Calculated properties

B12Th (Fm-3m, no. 225), at 2.5 GPa; r²SCAN; lowest optical phonon at the zone centre (negative if imaginary): 253.7 cm⁻¹
O8V3W (Pmmm, no. 47), +6.75% shear strain between [010] and [001]; GGA-PBE; density of states within about 0.4 eV of the Fermi level: 0.514 states/eV per atom; spin polarisation near the Fermi level: 72.15 %; largest spin moment on one atom: 1.562 μB; energy relative to the unstrained cell: 7.628 meV/atom; shear stress: 3.526 GPa
Ba2ClF3 (R3m, no. 160); r²SCAN; theoretical band gap: 6.63 eV
SZn (P3m1, no. 156), -3.6% biaxial strain in the (0001) plane, other dimensions held; Stillinger-Weber (force field); energy relative to the unstrained cell: 45.08 meV/atom; mean in-plane stress, positive in tension: -13.43 GPa